## hexagonal GaN, interstitial F complexed with interstitial F, net charge -1, electron spin 1/2, roughly Cs local symmetry
DD-PBE0 on HSE06 geometries results
net spin magnetization summed over all F sites: 0.07 electrons
net spin magnetization summed over all Ga sites: -0.01 electrons
net spin magnetization summed over all N sites: 0.93 electrons

## InGaZnO4 (P2/m), Sn-for-Ga substitution complexed with interstitial F, row-ordered Ga/Zn, charge state +1, S = 1/2, approximate Cs symmetry
DD-PBE0 on HSE06 geometries results
net spin magnetization summed over all F sites: 0.02 electrons
net spin magnetization summed over all Ga sites: -0.02 electrons
net spin magnetization summed over all In sites: 0.00 electrons
net spin magnetization summed over all O sites: 0.99 electrons
net spin magnetization summed over all Sn sites: 0.00 electrons
net spin magnetization summed over all Zn sites: 0.01 electrons